Pb$_{2}$AlNbO$_{6}$ in P4/mmm, biaxial ε$_{∥}$ = +1%, (100) plane
functional: PET-OMAD-S (machine-learned potential)
strain-induced change in total energy: 2.504 meV/atom
mean in-plane stress (negative in compression): 3.249 GPa

CrTiCN in Cm, [010] axis strained uniaxially by +3.6%
functional: PBE
longest C–X distance (X = first-shell neighbor): 2.158 Å
mean strain normal to the load axis: -0.743 %